Cr2Zn9Ga3 (space group P-3m1) by r²SCAN -> Θ_CW -2290 K
WRu3Ga2 (space group P4/mmm) by r²SCAN -> elastic tensor component C11 318 GPa, elastic tensor component C12 201 GPa, elastic tensor component C13 210 GPa, elastic tensor component C33 362 GPa, elastic tensor component C44 118 GPa, elastic tensor component C66 134 GPa
FeSi2 (iron disilicide) (space group P4/mmm, No. 123) by r²SCAN -> mean Bader effective charge Q_B of Fe -0.55 e, mean Bader effective charge Q_B of Si 0.27 e
Cu8Fe2O5(PO4)4 (space group C2, No. 5) by r²SCAN+U -> bulk modulus K 105 GPa